Formula  Symmetry  Functional  Remark  Magnetic moment [μB per atom]
Ga2PtY  P63/mmc, hexagonal  r²SCAN  -  0.00
BeBr4Tl  P-3, trigonal  r2SCAN+rVV10  -  0.00
CsRbO2  C2221  r²SCAN  -  0.00
GaSi3Sr2  P6/mmm, hexagonal  r²SCAN  -  0.00
NdTaO4  C2/c  r²SCAN  4f moments left out  0.00
CdB2O4  P21/c  HSE06  -  0.00
α-cobaltous iodide  P-3m1, trigonal  r2SCAN+rVV10  -  0.00
Cs2Fe2O13U3  R-3m, rhombohedral  r2SCAN+U  -  0.00
CuF6Mn2  Cmc21, orthorhombic  r2SCAN+U  -  1.00
I4Li2Pb  P3m1, trigonal  optB86b-vdW  -  0.00
FeH5LiTh  Imm2, orthorhombic  r²SCAN  -  0.00
Mn3AsBr3  Pm-3m  r2SCAN+U  -  0.00
LiBC2N4  Pc  r²SCAN  -  0.00
NaBe2(BO3)F2  P321  r²SCAN  -  0.00
VMnAs2  Pmc21  r²SCAN  -  0.00
Al2C5Na2Si3  R3m, rhombohedral  HSE06  -  0.00
Bi2IO4Tm  P4/mmm, tetragonal  PBE  4f moments left out  0.00
C3Fe2SiV3  P4/mmm, tetragonal  r²SCAN  -  0.00
Cu2S3Se  R-3, rhombohedral  PBE  -  0.00
HfFeCo  Imma  r²SCAN  -  0.97
N5TaTi4  P-6m2, hexagonal  r²SCAN  -  0.00
Al2PdS4  P42/mcm, tetragonal  r2SCAN+rVV10  -  0.00
Ac2Mn3O9  P-3m1, trigonal  r²SCAN  -  0.00
BGeTa2W4  Pmmm, orthorhombic  r²SCAN  -  0.00